First-principles data

NaAc2US6 (R3); r2SCAN+rVV10 shifted to the HSE06 gap; direct-transition absorption onset at α = 1 × 10⁴ cm⁻¹: 3.66 eV; computed absorption onset relative to the band gap: 0.71 eV; direct-transition absorption onset at α = 10 × 10⁴ cm⁻¹: 3.81 eV; direct absorption coefficient at 589 nm: 0.00 per μm; limiting efficiency of a 0.5-micrometre-thick solar cell based on the direct absorption spectrum: 1.2 %
monoclinic C4H13Cl2N5O2 (C2/c, #15); r2SCAN+rVV10 shifted to the HSE06 gap; direct-transition absorption onset at α = 1 × 10⁴ cm⁻¹: 4.88 eV; computed absorption onset relative to the band gap: 0.10 eV; direct-transition absorption onset at α = 10 × 10⁴ cm⁻¹: 4.88 eV; direct absorption coefficient at 589 nm: 0.00 per μm; limiting efficiency of a 0.5-micrometre-thick solar cell based on the direct absorption spectrum: 0.0 %
CdBeS2 (Pmc21); r2SCAN shifted to the HSE06 gap; direct-transition absorption onset at α = 1 × 10⁴ cm⁻¹: 3.41 eV; computed absorption onset relative to the band gap: 0.16 eV; direct-transition absorption onset at α = 10 × 10⁴ cm⁻¹: 4.36 eV; direct absorption coefficient at 589 nm: 0.00 per μm; limiting efficiency of a 0.5-micrometre-thick solar cell based on the direct absorption spectrum: 1.7 %
monoclinic NH4C2HO4 (P21/c, #14); r2SCAN+rVV10 shifted to the HSE06 gap; direct-transition absorption onset at α = 1 × 10⁴ cm⁻¹: 5.71 eV; computed absorption onset relative to the band gap: 0.90 eV; direct-transition absorption onset at α = 10 × 10⁴ cm⁻¹: 6.25 eV; direct absorption coefficient at 589 nm: 0.00 per μm; limiting efficiency of a 0.5-micrometre-thick solar cell based on the direct absorption spectrum: 0.0 %
tetragonal Fe2Ca3O5Cl2 (I4/mmm, #139); r2SCAN+U+rVV10 shifted to the HSE06 gap; direct-transition absorption onset at α = 1 × 10⁴ cm⁻¹: 3.86 eV; computed absorption onset relative to the band gap: 0.18 eV; direct-transition absorption onset at α = 10 × 10⁴ cm⁻¹: 4.02 eV; direct absorption coefficient at 589 nm: 0.00 per μm; limiting efficiency of a 0.5-micrometre-thick solar cell based on the direct absorption spectrum: 0.2 %
Mn2Ge3O8 (C2/m); r2SCAN+U shifted to the HSE06 gap; direct-transition absorption onset at α = 1 × 10⁴ cm⁻¹: 4.39 eV; computed absorption onset relative to the band gap: 1.07 eV; direct-transition absorption onset at α = 10 × 10⁴ cm⁻¹: 5.86 eV; direct absorption coefficient at 589 nm: 0.00 per μm; limiting efficiency of a 0.5-micrometre-thick solar cell based on the direct absorption spectrum: 0.1 %
orthorhombic Al3DySrO7 (Cmm2, #35); r2SCAN shifted to the HSE06 gap (remark: 4f levels left out); direct-transition absorption onset at α = 1 × 10⁴ cm⁻¹: 6.21 eV; computed absorption onset relative to the band gap: 0.30 eV; direct-transition absorption onset at α = 10 × 10⁴ cm⁻¹: 7.10 eV; direct absorption coefficient at 589 nm: 0.00 per μm; limiting efficiency of a 0.5-micrometre-thick solar cell based on the direct absorption spectrum: 0.0 %
trigonal ZnS (P3m1, #156); r2SCAN shifted to the HSE06 gap; direct-transition absorption onset at α = 1 × 10⁴ cm⁻¹: 3.42 eV; computed absorption onset relative to the band gap: 0.03 eV; direct-transition absorption onset at α = 10 × 10⁴ cm⁻¹: 4.61 eV; direct absorption coefficient at 589 nm: 0.00 per μm; limiting efficiency of a 0.5-micrometre-thick solar cell based on the direct absorption spectrum: 1.6 %
monoclinic Lu2O3 (C2/m); r2SCAN shifted to the HSE06 gap; direct-transition absorption onset at α = 1 × 10⁴ cm⁻¹: 5.81 eV; computed absorption onset relative to the band gap: 0.10 eV; direct-transition absorption onset at α = 10 × 10⁴ cm⁻¹: 6.41 eV; direct absorption coefficient at 589 nm: 0.00 per μm; limiting efficiency of a 0.5-micrometre-thick solar cell based on the direct absorption spectrum: 0.0 %
monoclinic CsAuI4O12 (C2, #5); r2SCAN shifted to the HSE06 gap; direct-transition absorption onset at α = 1 × 10⁴ cm⁻¹: 3.73 eV; computed absorption onset relative to the band gap: 0.02 eV; direct-transition absorption onset at α = 10 × 10⁴ cm⁻¹: 3.91 eV; direct absorption coefficient at 589 nm: 0.00 per μm; limiting efficiency of a 0.5-micrometre-thick solar cell based on the direct absorption spectrum: 0.4 %
orthorhombic AgLi3Se2 (Ibam, #72); r2SCAN shifted to the HSE06 gap; direct-transition absorption onset at α = 1 × 10⁴ cm⁻¹: 3.58 eV; computed absorption onset relative to the band gap: 0.44 eV; direct-transition absorption onset at α = 10 × 10⁴ cm⁻¹: 3.95 eV; direct absorption coefficient at 589 nm: 0.00 per μm; limiting efficiency of a 0.5-micrometre-thick solar cell based on the direct absorption spectrum: 1.3 %
monoclinic FeMnF4 (P21/c, #14); r2SCAN+U shifted to the HSE06 gap; direct-transition absorption onset at α = 1 × 10⁴ cm⁻¹: 5.21 eV; computed absorption onset relative to the band gap: 1.64 eV; direct-transition absorption onset at α = 10 × 10⁴ cm⁻¹: 6.46 eV; direct absorption coefficient at 589 nm: 0.00 per μm; limiting efficiency of a 0.5-micrometre-thick solar cell based on the direct absorption spectrum: 0.0 %
rhombohedral TlFeC2O6 (R-3, #148); r2SCAN+U shifted to the HSE06 gap; direct-transition absorption onset at α = 1 × 10⁴ cm⁻¹: 3.31 eV; computed absorption onset relative to the band gap: 0.15 eV; direct-transition absorption onset at α = 10 × 10⁴ cm⁻¹: 3.41 eV; direct absorption coefficient at 589 nm: 0.00 per μm; limiting efficiency of a 0.5-micrometre-thick solar cell based on the direct absorption spectrum: 2.1 %
triclinic SrNpO8Se2 (P-1, #2); r2SCAN shifted to the HSE06 gap; direct-transition absorption onset at α = 1 × 10⁴ cm⁻¹: 3.64 eV; computed absorption onset relative to the band gap: 0.48 eV; direct-transition absorption onset at α = 10 × 10⁴ cm⁻¹: 4.18 eV; direct absorption coefficient at 589 nm: 0.00 per μm; limiting efficiency of a 0.5-micrometre-thick solar cell based on the direct absorption spectrum: 0.8 %
monoclinic Pb2RbP5O15 (Pc, #7); r2SCAN shifted to the HSE06 gap+SOC; direct-transition absorption onset at α = 1 × 10⁴ cm⁻¹: 5.46 eV; computed absorption onset relative to the band gap: 0.16 eV; direct-transition absorption onset at α = 10 × 10⁴ cm⁻¹: 5.66 eV; direct absorption coefficient at 589 nm: 0.00 per μm; limiting efficiency of a 0.5-micrometre-thick solar cell based on the direct absorption spectrum: 0.0 %
triclinic C14H24N2O16S2 (P-1, #2); r2SCAN+rVV10 shifted to the HSE06 gap; direct-transition absorption onset at α = 1 × 10⁴ cm⁻¹: 4.26 eV; computed absorption onset relative to the band gap: 0.06 eV; direct-transition absorption onset at α = 10 × 10⁴ cm⁻¹: 4.26 eV; direct absorption coefficient at 589 nm: 0.00 per μm; limiting efficiency of a 0.5-micrometre-thick solar cell based on the direct absorption spectrum: 0.0 %
orthorhombic MgTl2BrCl3 (Immm, #71); r2SCAN+rVV10 shifted to the HSE06 gap; direct-transition absorption onset at α = 1 × 10⁴ cm⁻¹: 4.67 eV; computed absorption onset relative to the band gap: 0.33 eV; direct-transition absorption onset at α = 10 × 10⁴ cm⁻¹: 5.16 eV; direct absorption coefficient at 589 nm: 0.00 per μm; limiting efficiency of a 0.5-micrometre-thick solar cell based on the direct absorption spectrum: 0.0 %
MgScO(BO3) (Pmc21); r2SCAN shifted to the HSE06 gap; direct-transition absorption onset at α = 1 × 10⁴ cm⁻¹: 6.36 eV; computed absorption onset relative to the band gap: 1.06 eV; direct-transition absorption onset at α = 10 × 10⁴ cm⁻¹: 6.59 eV; direct absorption coefficient at 589 nm: 0.00 per μm; limiting efficiency of a 0.5-micrometre-thick solar cell based on the direct absorption spectrum: 0.0 %
C19H16ClRh (C2); r2SCAN+rVV10 shifted to the HSE06 gap; direct-transition absorption onset at α = 1 × 10⁴ cm⁻¹: 3.08 eV; computed absorption onset relative to the band gap: 0.02 eV; direct-transition absorption onset at α = 10 × 10⁴ cm⁻¹: 3.08 eV; direct absorption coefficient at 589 nm: 0.00 per μm; limiting efficiency of a 0.5-micrometre-thick solar cell based on the direct absorption spectrum: 2.1 %
Ba2YO3F (P4/nmm); r2SCAN shifted to the HSE06 gap; direct-transition absorption onset at α = 1 × 10⁴ cm⁻¹: 5.49 eV; computed absorption onset relative to the band gap: 0.55 eV; direct-transition absorption onset at α = 10 × 10⁴ cm⁻¹: 6.27 eV; direct absorption coefficient at 589 nm: 0.00 per μm; limiting efficiency of a 0.5-micrometre-thick solar cell based on the direct absorption spectrum: 0.0 %
La3BiO6 (R-3); r2SCAN shifted to the HSE06 gap; direct-transition absorption onset at α = 1 × 10⁴ cm⁻¹: 4.03 eV; computed absorption onset relative to the band gap: 0.16 eV; direct-transition absorption onset at α = 10 × 10⁴ cm⁻¹: 4.45 eV; direct absorption coefficient at 589 nm: 0.00 per μm; limiting efficiency of a 0.5-micrometre-thick solar cell based on the direct absorption spectrum: 0.0 %
monoclinic ScCaF5 (C2/c, #15); r2SCAN shifted to the HSE06 gap; direct-transition absorption onset at α = 1 × 10⁴ cm⁻¹: 9.20 eV; computed absorption onset relative to the band gap: 0.24 eV; direct-transition absorption onset at α = 10 × 10⁴ cm⁻¹: 9.38 eV; direct absorption coefficient at 589 nm: 0.00 per μm; limiting efficiency of a 0.5-micrometre-thick solar cell based on the direct absorption spectrum: 0.0 %
triclinic FeTeBr7 (P1, #1); r2SCAN+U+rVV10 shifted to the HSE06 gap; direct-transition absorption onset at α = 1 × 10⁴ cm⁻¹: 2.80 eV; computed absorption onset relative to the band gap: 0.07 eV; direct-transition absorption onset at α = 10 × 10⁴ cm⁻¹: 2.97 eV; direct absorption coefficient at 589 nm: 0.00 per μm; limiting efficiency of a 0.5-micrometre-thick solar cell based on the direct absorption spectrum: 7.0 %
orthorhombic SbP2O7 (Pna21, #33); r2SCAN shifted to the HSE06 gap; direct-transition absorption onset at α = 1 × 10⁴ cm⁻¹: 4.19 eV; computed absorption onset relative to the band gap: 0.21 eV; direct-transition absorption onset at α = 10 × 10⁴ cm⁻¹: 6.10 eV; direct absorption coefficient at 589 nm: 0.00 per μm; limiting efficiency of a 0.5-micrometre-thick solar cell based on the direct absorption spectrum: 0.0 %